First-principles data

Q: What does LAK + Landauer transport give for the C54 TiSi2(001)/TiSi2(001) interface with 11.9 F atoms/nm² (written from lowest layer to highest, close-packed rows running in the same direction, cell with a shortest and c longest) (remark: the same calculation in r2SCAN missed its lab check on sharp joins of pure metals; an idealized interface; a lower structure may exist)?
A: The specific resistance is 18.8 fΩ m², the mean electron reflection probability is 91.1 % and the Landauer conductance per area is 0.04834 ×10¹⁵ S/m².

Q: What does r²SCAN+rVV10//rev-vdW-DF2 give for the (210) surface plane of orthorhombic hafnium monosilicide in Pnma, orthorhombic (outer planes as cut: Hf2/Si2/Si2/Hf2 at depths of 0.0/0.2/1.9/2.0 Å, axes: 6.9 × 3.8 × 5.2 Å) (remark: not checked against measurements)?
A: The surface energy is 2.92 J/m².

Task: estimate the PBEsol result for the band of the rock of SiH3 bonded to Si (4 modes per cell) at the reacting site after the step Si2H6(g) → SiH3* + SiH3* (at an adatom and the nearest rest atom (bare Si and bare Si)) on clean Si(111)-2×2 with adatoms (lateral cell size 1.5 nm²) (remark: the product may have lower forms).
Answer: harmonic wavenumber (intensity-weighted mean) 467 cm-1

Task: estimate the ωB97M-V//r²SCAN+rVV10 result for the reaction Zn(CH3COO)* + F* → Zn vacancy + ZnF(CH3COO)(g) at a top Zn atom (originally bonded to 4 F and 1 O) on F-terminated wurtzite ZnO(10-10) with 11.9 F/nm² (lateral cell area of 1.34 nm²) (remark: not checked against measurements; the surface is metastable, as it has a lower form).
Answer: desorption energy of the etch product 2.89 eV

Q: What does harmonic transition-state theory on optB88-vdW//rev-vdW-DF2 give for the reaction Ti(cyclo[CCHCHCHCH])(N(CH3)2)3* → Ti(N(CH3)2)3* + cyclo[CCHCHCHCH]* on Al-terminated γ-TiAl(110) (remark: the same calculation in rev-vdW-DF2 missed its lab check on barriers; a lower path, on which other bonds change too, may exist; the barrier may be too low, as DFT didn't follow the whole path)?
A: The log10 of the forward rate constant in s⁻¹ (200 °C) is 5.7, the log10 of the forward rate constant in s⁻¹ (300 °C) is 6.8, the log10 of the forward rate constant in s⁻¹ (400 °C) is 7.6 and the log10 of the backward rate constant in s⁻¹ (300 °C, per site at unit coverages) is 2.7.

Q: What does r²SCAN + a Boltzmann size-effect model give for trigonal In3Pd2 in P-3m1, trigonal ((0001) single crystal, transport along [11-20], fully diffuse surface scattering (p = 0)) (remark: not checked against measurements; its bulk resistivity comes from a calculation that missed its lab check)?
A: The thin-film resistivity at 295 K (5 nm thick) is 17.4 μΩ cm, the thin-film resistivity at 295 K (10 nm thick) is 12.6 μΩ cm and the thin-film resistivity at 295 K (20 nm thick) is 10.0 μΩ cm.

Task: estimate the r²SCAN+rVV10 result for a short-circuited NiSi2(111)/AlN(0001)/NiSi2(111) capacitor with a wurtzite film and Si-terminated electrodes (8 cation planes thick, fluorite-type NiSi2 strained to fit the film, abrupt single-domain model, planes counted from the interface that the polarization points away from) (remark: not checked against measurements; the electrode is strained by up to 5.8%; an electrode reconstructed).
Answer: mean cation Bader charge in cation plane 7 2.40 e and mean cation Bader charge in cation plane 8 2.29 e

Q: What does LAK on r²SCAN geometries give for a Ga atom (bonded to 4 O; 2.55 Å from the defect) at an O vacancy (charge +2; the missing O was bonded to 1 In and 3 Ga; nearest metals In at 2.0 Å, Ga at 2.3 Å, Ga at 2.5 Å, Ga at 2.6 Å and Ga at 2.9 Å) in amorphous ternary oxide containing indium and gallium in a mole ratio of 1 to 1 (remark: such values missed their lab check; a learned potential made the glass; the sign means little, as η is near 1)?
A: The quadrupole coupling C_Q of ⁷¹Ga is -7.9 MHz.

Task: estimate the rev-vdW-DF2 with spin-orbit coupling result for an R-type MoS2 homobilayer with AbA BcB stacking (0.5 GPa out-of-plane compression, bottom-to-top site notation, anions capitalized) (remark: not checked against measurements).
Answer: calculated band gap 1.19 eV

Task: estimate the optB88-vdW on rev-vdW-DF2 geometries result for an ordered monolayer of the phosphonic acid C4H11O3P (R-PO(OH)2 → RPO3* + H2, R = butyl) on clean Cu(100) (coverage 3.94 molecules nm⁻², 1 per surface cell) (remark: this kind of calculation missed its lab check; such changes were mostly too negative; noisy by about 0.05 eV).
Answer: change in work function on coating -0.04 eV

Q: What does RPBE give for a 4-atom Au cluster on Ru(0001), with a full layer of H in fcc hollows (without surface reaction) (remark: the same calculation in r2SCAN+rVV10 missed its lab check)?
A: The energy of the heaped or upright form less the flat-lying form is -0.77 eV.

Task: estimate the ωB97M-V//ωB97X-D3(BJ) result for gaseous Mo(allyl)⁻ (anion of: (allyl)molybdenum) (remark: a ground state's spin is unsure).
Answer: ground-state spin multiplicity 5

Task: estimate the PBE0-D3(BJ)//ωB97X-D3(BJ) result for the gas-phase dissociative ionization e⁻ + TeCl(NHMe) → Te(NHMe) + Cl⁺ + 2 e⁻ (remark: not checked against measurements).
Answer: thermochemical threshold energy at 0 K 15.75 eV

Q: What does r²SCAN ΔSCF on r²SCAN+rVV10 geometries give for an F atom (bonded to Xe, and to Ga of the surface) of intact adsorbed XeF2 on clean amorphous InGaZnO4 (0.86 nm⁻² coverage) (remark: not checked against measurements; one small patch, and a learned potential made the glass; at best metastable, as a reacted form is lower; less sure, as electrons probably drifted into a level that the hole pulls down)?
A: The core-level F 1s binding-energy shift (relative to F bonded to Xe in gaseous XeF2) is -0.16 eV and the final-state (screening) part of the F 1s shift (relative to F bonded to Xe in gaseous XeF2) is -2.04 eV.

Task: estimate the PBEsol at r²SCAN's lattice result for a Ga substitutional on Si paired with interstitial H (Ga_Si–H_i) in 4H-silicon carbide (4H polytype, charge 0, C1 symmetry, local vibrational mode: the 3rd highest of 3, a bend or wag of H across its bond to C, in a phonon gap) (remark: its lab check passed, but had no case like this).
Answer: harmonic wavenumber 659 cm-1

Task: estimate the ωB97M-V//ωB97X-D3(BJ) result for the gas-phase release of a singly charged iodine cation from HfCl2I⁺ to form HfCl2 (remark: not checked against measurements; includes a large, rough spin-orbit shift).
Answer: dissociation energy at 0 K 6.11 eV

Task: estimate the transition-state theory on optB88-vdW//r²SCAN+rVV10 result for MoOCl4 adsorbed on a full inhibitor layer of bis(dimethylamino)dimethylsilane (bound by SiMe2(NMe2)2 → SiC4H12N* + C2H6N*; 1.1 per nm²), less one molecule per cell, on bare TiN(100) (1.78 nm² cell, gas at 10 Pa) (remark: not checked against measurements; its electronic state is in doubt; with estimated vibrations).
Answer: log10 of the equilibrium fractional coverage by the intact molecule, ignoring reactions (400 °C) 0.0

Q: What does r²SCAN+rVV10 give for the reaction O-H* + SiMe3(NC4H8) → O-SiMe3* + pyrrolidine (first ligand exchange) on α-cristobalite SiO2(101) with 4.9 single silanols per nm² (1.63 nm² cell)?
A: The H-N distance at the transition state (a bond that the reaction forms) is 1.02 Å, the Si-O distance at the transition state (a bond that the reaction forms) is 2.23 Å, the O-H distance at the transition state (a bond that the reaction breaks) is 2.09 Å, the Si-N distance at the transition state (a bond that the reaction breaks) is 1.90 Å and the lower bound on the transition state's imaginary frequency is 76 cm-1.

Q: What does ωB97M-V with measured sublimation enthalpies give for the reaction Rh(C2H4)2(acac)(g) + 3/4 chd(g) → Rh(s) + 5/4 C6H6(g) + 2 C2H4(g) + 2 CO(g) + 11/4 H2(g) (acac: acetylacetonate, chd: 1,3-cyclohexadiene) (remark: this method missed its lab check)?
A: The reaction enthalpy at 298 K is 1.46 eV.

Task: estimate the r²SCAN+rVV10 result for wurtzite-type ZnO with calcium substituted on 8.33% of the cation sites (fully relaxed, single Zn44Ca4O48 SQS) (remark: not checked against measurements).
Answer: longitudinal sound speed along c at open circuit 6.23 km/s

Task: estimate the ωB97M-V without VV10//ωB97X-D3(BJ) result for gaseous TaCl3Br (name: bromotrichlorotantalum).
Answer: dipole moment 0.11 D

Q: What does TASK give for an O vacancy decorated with NH near the interface of amorphous Al2O3 on amorphous InGaZnO4 (distance from interface 1 into the amorphous Al2O3: 2.0 Å) (remark: one site in one model; shallow levels aren't counted; includes a wider rearrangement of the stack; a charge that is stable in HSE06 wasn't tried in r2SCAN)?
A: The stable charge with the Fermi level at the VBM of amorphous InGaZnO4 is 3 e and the stable charge with the Fermi level at the CBM of amorphous InGaZnO4 is 0.00 e.

Q: What does rev-vdW-DF2 on r²SCAN+rVV10 geometries give for lone Ru atom on a substrate-free pristine InSe single layer (remark: the same calculation in r2SCAN+rVV10 missed its lab check; may not be converged)?
A: The energy relative to the free atom (at the transition state for passing through) is -1.96 eV.

Q: What does r²SCAN-D4//ωB97X-D3(BJ) give for the gas-phase dissociative electron attachment e⁻ + Ir(EtCp)(cod) → Ir(cod)⁻ + EtCp (cod: 1,5-cyclooctadiene) (remark: not checked against measurements)?
A: The thermochemical threshold energy at 0 K is 4.23 eV.